Calculations on Ta at the Hf position in ordered Hf0.5Zr0.5O2 (space group #7) (polar orthorhombic phase, Hf and Zr in alternate (001) planes, charge -1, spin 1, about C1 symmetry, nucleus: Zr with 7 O at 2.05 to 2.33 Å, 3.36 Å from the atom with the most spin) with PBEsol on HSE06 geometries (remark: hardly checked against measurements for such a metal; the isotropic part is numerically unsure by about 3 MHz; the isotropic part lacks core polarization) yield an a_iso(⁹¹Zr) of 4.48 MHz.

Calculations on Be at the Zr position in monoclinic ZrO2 (charge -1, spin 1/2, about C1 symmetry, nucleus: Zr with 7 O at 2.03 to 2.38 Å, 2.12 Å from the atom with the most spin) with PBEsol on HSE06 geometries (remark: this charge is never the stable one; the isotropic part is numerically unsure by about 3 MHz; the isotropic part lacks core polarization) yield an a_iso(⁹¹Zr) of 14.6 MHz.